First-principles data

With harmonic transition-state theory on rev-vdW-DF2, we obtain for the reaction Ti(NH)Br3* → Ti(HBr)NBr2* on N/Ti-terminated TiN(100) (remark: this method missed its lab check on barriers) a lg(k_fwd/s⁻¹) at 200 °C of -12.4, a lg(k_fwd/s⁻¹) at 300 °C of -7.7 and a lg(k_fwd/s⁻¹) at 400 °C of -4.5.
Calculations on [Ca(H3SiO4)(H2O)6]+ (solvent: water) (pentagonal bipyramidal, singlet, ligand bound by 1 O, protonated at O ×3; ligand, in any protonation state: silicate) with B3LYP-D4/C-PCM with no outer waters yield a Ca–O bond distance to the ligand of 2.345 angstrom, a minimum Ca–O(H2O) bond distance of 2.394 angstrom and a Ca–H2O bond length (max) of 2.536 angstrom.
Calculations on the gas-phase reaction SnH3(iBu) → SnH3 + iBu with ωB97M-V//PBE0-D3(BJ) yield a DH_298 (bond dissociation enthalpy) of 273.6 kJ/mol, a Gibbs free energy of reaction at 298 K and 1 bar of 223 kJ/mol, a Gibbs free energy of reaction at 500 K and 1 bar of 187 kJ/mol and a Gibbs free energy of reaction at 700 K and 1 bar of 152 kJ/mol.
With HSE06 on r2SCAN+rVV10 geometries, we obtain for Pbcn-phase HfO2 with Fe substituting 6.25% of the cations, compensated by O vacancies at 1.56% of O sites (relaxed lattice parameters and positions (zero stress), one Hf30Fe2O63 SQS, no configurational averaging) (remark: not checked against measurements) a highest occupied level relative to that of the polar Pca2_1 phase, aligned at the anions of 0.02 eV and a CBO with respect to the polar Pca21 phase, aligned at the anions of 0.27 eV.
Calculations on an O atom (bonded to 1 Ga and 2 Zn; to 1 Ga and 3 Zn without the defect; 2.38 Å from the defect) at an O vacancy (charge 0; the missing O was bonded to 2 Ga and 2 Zn; nearest metals Ga at 1.4 Å, Ga at 1.6 Å, Zn at 2.1 Å, Zn at 2.5 Å and Zn at 3.3 Å) in amorphous In-Ga-Zn oxide (In:Ga:Zn = 1:3:6) with r2SCAN (remark: such values missed their lab check; a learned potential made the glass) yield a ¹⁷O quadrupole coupling constant (C_Q) of -1.99 MHz and an EFG tensor asymmetry of 0.81.
Calculations on the reaction O-H* + IMe → O* and (IMe·H)* (IMe = 1,3-dimethylimidazol-2-ylidene) on a-SiO2 slab with 4.1 surface OH per nm² (simulation cell cross-section 1.45 nm²) with optB88-vdW//r2SCAN+rVV10 (remark: not checked against measurements; one patch of a glass that a learned potential made; the reference surface relaxed to a lower form; the slab has a lower form) yield a reaction energy before product desorption, relative to the separated reactants of -2.38 eV.
Calculations on a silicon–vacancy defect pair (Si_C–V_C) in 4H-carborundum (P63mc) (4H polytype, charge +2, on the C site with 4 Si at 1.89 Å, atom: Si with 4 Si at 2.15 to 2.20 Å, part of the defect) with PBEsol ΔSCF on r2SCAN geometries (remark: such values missed their lab check; the frozen core may make Si's shifts 10 to 20% too large) yield a Si 2p core-level shift with respect to the site-averaged pristine bulk value of -1.79 eV.
Calculations on the Al adatom on Al/Li-terminated L12 Al3Li(111) (top atoms shifted to the lowest form found in the cut's own cell) with RPBE (remark: not checked against measurements; its lowest form is Al on Li's site plus Li adatom; this form of the face wouldn't be stable in equilibrium) yield an effective formation energy at 300 °C relative to the stoichiometric bulk crystal of 0.43 eV.